Rh(C2H4)2(acac)* → Rh(C2H4)2* + acac* on Rh(111), acac: acetylacetonate | rev-vdW-DF2 (remark: it probably has a faster way to split) | Rh-O bond length in the transition state (breaking bond) 2.90 angstrom | magnitude of the imaginary frequency at the transition state in the rigid-slab approximation 41 cm⁻¹ | q_ads(TS), net Bader charge -0.50 e | ZPE correction to Ea,fwd -0.05 eV
the reaction Rh(acac)(CO)2* → Rh(CO)2* + acac* on Si-terminated MnP-type RhSi(011) (axes b < a < c), acac: acetylacetonate | rev-vdW-DF2 | Rh-O bond length in the transition state (breaking bond) 2.37 angstrom | magnitude of the imaginary frequency at the transition state in the rigid-slab approximation 33 cm⁻¹ | q_ads(TS), net Bader charge -1.21 e | ZPE correction to Ea,fwd 0.00 eV
reaction Rh(acac)(CO)2* + H* → Rh(CO)2* + Hacac* on Al/Rh-terminated RhAl(110), Hacac: acetylacetone (enol), acac: acetylacetonate | rev-vdW-DF2 (remark: the saddle is only one stage's, and another may be higher; DFT didn't follow the whole path) | Rh-O bond length in the transition state (breaking bond) 2.86 angstrom | O-H bond length in the transition state (forming bond) 1.03 angstrom | magnitude of the imaginary frequency at the transition state in the rigid-slab approximation 35 cm⁻¹ | q_ads(TS), net Bader charge -0.87 e | ZPE correction to Ea,fwd 0.14 eV